Computed values

Compound  System  Method  Remark  Result
non-crystalline In–Ga–Zn oxide with [In]:[Ga]:[Zn] = 2:2:1  O atom (bonded to 1 In, 1 Ga and 2 Zn at 1.96 to 2.14 Å), defect-free, quenched sample 5  DFT (r2SCAN)  such values missed their lab check; a learned potential made the glass  nuclear quadrupole coupling constant C_Q of ¹⁷O 3.17 MHz; electric field gradient asymmetry parameter 0.58
amorphous InGaZnO4 cooled from the melt at 270 K/ps  O atom (bonded to 2 In and 1 Ga; 3.93 Å from the defect) at an O vacancy holding one H (charge +1; as H on metal; the missing O was bonded to 1 In and 3 Zn; nearest metals Zn at 1.9 Å, Zn at 1.9 Å, Zn at 2.3 Å, In at 2.4 Å and Ga at 3.6 Å)  HSE06 on r2SCAN geometries  such values missed their lab check; a learned potential made the glass  nuclear quadrupole coupling constant C_Q of ¹⁷O 5.24 MHz
non-crystalline In–Ga–Zn oxide with [In]:[Ga]:[Zn] = 2:1:1  O atom (bonded to 4 In; 3.12 Å from the defect) at interstitial H (charge +1; as a hydroxyl; nearest metals Zn at 2.5 Å, Ga at 2.5 Å, In at 2.6 Å, Ga at 2.7 Å and In at 2.8 Å)  LAK on r2SCAN geometries  such values missed their lab check; a learned potential made the glass  nuclear quadrupole coupling constant C_Q of ¹⁷O 2.37 MHz
non-crystalline In–Ga–Zn oxide with [In]:[Ga]:[Zn] = 5:1:6  O atom (bonded to 1 In, 1 Ga and 1 Zn at 1.83 to 2.04 Å), defect-free, quenched sample 1  DFT (r2SCAN)  such values missed their lab check; a learned potential made the glass  nuclear quadrupole coupling constant C_Q of ¹⁷O 5.39 MHz; electric field gradient asymmetry parameter 0.27
amorphous In-Ga-Zn oxide (In:Ga:Zn = 5:1:3)  O atom (bonded to 4 In; 3.14 Å from the defect) at an O vacancy (charge 0; the missing O was bonded to 3 In and 1 Zn; nearest metals In at 1.7 Å, In at 1.9 Å, Zn at 2.2 Å, In at 2.7 Å and In at 3.5 Å)  LAK on r2SCAN geometries  such values missed their lab check; a learned potential made the glass  nuclear quadrupole coupling constant C_Q of ¹⁷O 1.20 MHz
non-crystalline In–Ga–Zn oxide with [In]:[Ga]:[Zn] = 1:3:6  O atom (bonded to 1 Ga and 3 Zn; 2.47 Å from the defect) at an O vacancy holding one H (charge -1; as H on metal; the missing O was bonded to 1 Ga and 3 Zn; nearest metals Zn at 1.4 Å, Zn at 1.4 Å, Zn at 1.6 Å, Zn at 3.4 Å and Zn at 3.4 Å)  DFT (r2SCAN)  such values missed their lab check; a learned potential made the glass; metals trap two of the electrons, and in HSE06 such forms are almost never as stable as charge +1; the sign means little, as η is near 1  nuclear quadrupole coupling constant C_Q of ¹⁷O 3.92 MHz; electric field gradient asymmetry parameter 0.94
non-crystalline In–Ga–Zn oxide with [In]:[Ga]:[Zn] = 3:2:1  O atom (bonded to 3 In at 2.09 to 2.17 Å), defect-free, quenched sample 1  r2SCAN with semicore states  such values missed their lab check; a learned potential made the glass  nuclear quadrupole coupling constant C_Q of ¹⁷O 3.46 MHz
non-crystalline In–Ga–Zn oxide with [In]:[Ga]:[Zn] = 2:1:2  O atom (bonded to 1 Ga and 2 Zn at 1.78 to 1.96 Å), defect-free, quenched sample 2  HSE06 on r2SCAN geometries  such values missed their lab check; a learned potential made the glass  nuclear quadrupole coupling constant C_Q of ¹⁷O 5.49 MHz
amorphous In-Zn oxide (In:Zn = 1:3)  O atom (bonded to 1 In and 3 Zn; 3.33 Å from the defect) at interstitial H (charge -1; as a hydroxyl; nearest metals Zn at 2.2 Å, Zn at 2.4 Å, Zn at 2.4 Å, Zn at 2.4 Å and Zn at 2.4 Å)  DFT (r2SCAN)  such values missed their lab check; a learned potential made the glass; it may ionize in a larger cell; metals trap two of the electrons, and in HSE06 such forms are almost never as stable as charge +1  nuclear quadrupole coupling constant C_Q of ¹⁷O 1.46 MHz; electric field gradient asymmetry parameter 0.66
non-crystalline In–Ga–Zn oxide with [In]:[Ga]:[Zn] = 1:3:2  O atom (neighbours Ga at 1.92 Å (which has 4 O), Ga at 1.94 Å (4 O), Zn at 2.00 Å (4 O), In at 2.27 Å (5 O); 2.62 Å from the defect) at an O vacancy holding one H (charge +1; as H on metal; the missing O was bonded to 2 In, 1 Ga and 1 Zn; nearest metals Ga at 1.7 Å, In at 2.1 Å, In at 2.6 Å, Zn at 2.6 Å and Ga at 3.7 Å)  DFT (r2SCAN)  such values missed their lab check; a learned potential made the glass  nuclear quadrupole coupling constant C_Q of ¹⁷O -1.54 MHz; electric field gradient asymmetry parameter 0.57
non-crystalline In–Ga–Zn oxide with [In]:[Ga]:[Zn] = 2:3:1  O atom (bonded to 1 In and 2 Ga; 3.27 Å from the defect) at an O vacancy (charge +2; the missing O was bonded to 1 In and 2 Ga; nearest metals In at 2.1 Å, Ga at 2.3 Å, Ga at 2.5 Å, Ga at 2.6 Å and Ga at 3.5 Å)  HSE06 on r2SCAN geometries  such values missed their lab check; a learned potential made the glass  nuclear quadrupole coupling constant C_Q of ¹⁷O 3.09 MHz
amorphous In-Ga-Zn oxide (In:Ga:Zn = 1:1:2)  O atom (bonded to 1 In and 3 Zn; 3.62 Å from the defect) at an O vacancy (charge 0; the missing O was bonded to 1 In, 1 Ga and 2 Zn; nearest metals Zn at 1.6 Å, In at 1.9 Å, Zn at 2.3 Å, Ga at 2.5 Å and Zn at 3.2 Å)  LAK on r2SCAN geometries  such values missed their lab check; a learned potential made the glass; it may ionize in a larger cell; includes a lasting rearrangement of the glass  nuclear quadrupole coupling constant C_Q of ¹⁷O -1.37 MHz